Simulation summary

Within hybrid DFT (HSE06), interstitial B in monoclinic HfO2 (P21/c) (net spin 1 μB at charge +2 and 0 μB at charge +1, in a metastable form at charge +1) (remark: one charge is never the lowest (negative U); such barriers missed their lab check, and real ones can be far lower) is found to have an Eb,n (classical, CC diagram, q = +2 before capture) of 0.11 eV and an Eb (Marcus), electron capture, q = +2 of 0.06 eV. A vacancy on the N sublattice neighboring a substitutional Mg impurity at the Si site in β-Si3N4 (N site in a shell of 3 Si, mean radius 1.73 Å, charge states +1 and 0 with net moments of 0 μB and 1 μB respectively) was studied in hybrid DFT (HSE06) (remark: one charge is never the lowest (negative U); from an extrapolated curve; such barriers missed their lab check, and real ones can be far lower), where its Eb,n (classical, CC diagram, q = +1 before capture) equals 0.53 eV. A vacancy on the C sublattice neighboring a substitutional Ti impurity at the Si site in 4H-SiC (hk configuration, C(h) and Si(k) sites, total magnetic moment 1 μ_B for q = -1 and 0 μ_B for q = -2) was studied in hybrid DFT (HSE06) (remark: such barriers missed their lab check, and real ones can be far lower), where its Eb,n (classical, CC diagram, q = -1 before capture) equals 0.06 eV, its Eb (Marcus), electron capture, q = -1 equals 0.05 eV and its Marcus activation energy for hole capture by the defect in charge state -2 equals 2.26 eV. Within DFT (r2SCAN), a C interstitial defect neighboring S at a substitutional site in diamond cubic Si (spin state with total moment 1 μB for defect charge +1 and 0 μB for defect charge 0) (remark: the same atoms are lower as another defect; one charge would lose its carrier to a band; from an extrapolated curve; such barriers missed their lab check, and real ones can be far lower) is found to have an Eb,n (classical, CC diagram, q = +1 before capture) of 1.54 eV. Within hybrid DFT (HSE06), a substitutional Li impurity at the Zn site in Ga1 In1 O4 Zn1 (P2/m) (cation-ordered structure, total magnetic moment 1 μB for q = 0 and 0 μB for q = -1) (remark: the carrier changes its orbital on the way; such barriers missed their lab check, and real ones can be far lower) is found to have an Eb,n (classical, CC diagram, q = 0 before capture) of 0.28 eV. Within HISS, a substitutional Re impurity at the Si site in quartz (SiO2) (P3221) (net magnetization 4 μB (q = -1), 3 μB (q = -2), metastable geometry for q = -1) (remark: the carrier changes its orbital on the way; one vibration describes it poorly; from an extrapolated curve; such barriers missed their lab check, and real ones can be far lower) is found to have an Eb,n (classical, CC diagram, q = -1 before capture) of 0.49 eV. Within DFT (r2SCAN), N on the Ga site in α-GaN (spin state with total moment 1 μB for defect charge -1 and 2 μB for defect charge -2) (remark: the spin is unsure; from an extrapolated curve; such barriers missed their lab check, and real ones can be far lower) is found to have a hole capture barrier Eb (classical, CCD, initial charge state q = -2) of 2.13 eV.